Calculated properties

We ran transition-state theory on HSE06-D3(BJ)//r2SCAN+rVV10 on the reaction O-H* + Ru(EtCp)2 → O-Ru(EtCp)* + EtCpH (Ru(EtCp)2 = bis(ethylcyclopentadienyl)ruthenium) at a full inhibitor layer of 1,3-dimethylimidazol-2-ylidene (bound by IMe + H* → C5H9N2*; 0.7 per nm²) on a-SiO2 (4.1 OH/nm²) (supercell area 1.45 nm², p_gas = 10 Pa) (remark: not checked against measurements; one patch of a glass that a learned potential made; the product can fall back, so it assumes a further step that takes 1 s; the slab has a lower form; with estimated vibrations) and found that its log₁₀ of the net reaction rate per surface site (s⁻¹) at 150 °C, side reactions ignored is -20.7, its log₁₀ of the net reaction rate per surface site (s⁻¹) at 250 °C, side reactions ignored is -17.3 and its log₁₀ of the net reaction rate per surface site (s⁻¹) at 350 °C, side reactions ignored is -14.4.